First-principles data

Calculations on LaNiPdSnSb in P4/nmm with r²SCAN yield an enthalpy of formation of -0.84 eV atom⁻¹.

With r²SCAN, we obtain for cubic Y4PdGa12 in #229 an enthalpy of formation of -0.64 eV atom⁻¹.